First-principles data

With r2SCAN, we obtain for C2DyNi (Amm2, orthorhombic) (remark: 4f moments left out) a total magnetic moment per atom of 0.0 Bohr magnetons per atom. With r2SCAN, we obtain for BaCuSi (P213) a total magnetic moment per atom of 0.0 Bohr magnetons per atom. With r2SCAN, we obtain for BaPbP (P4/nmm) a total magnetic moment per atom of 0.0 Bohr magnetons per atom. With r2SCAN, we obtain for terbium trialuminide (R-3m, rhombohedral) (remark: 4f moments left out) a total magnetic moment per atom of 0.0 Bohr magnetons per atom. Calculations on sodium tetrabromogallate (P212121, orthorhombic) with r2SCAN+rVV10 yield a total magnetic moment per atom of 0.0 Bohr magnetons per atom. With r2SCAN+rVV10, we obtain for Ag3TaTe4 (P-43m, cubic) a total magnetic moment per atom of 0.0 Bohr magnetons per atom. With PBE, we obtain for Na2Pt (P6/mmm, hexagonal) a total magnetic moment per atom of 0.0 Bohr magnetons per atom. With r2SCAN, we obtain for Cl4Li3Na (Pm-3m, cubic) a total magnetic moment per atom of 0.0 Bohr magnetons per atom.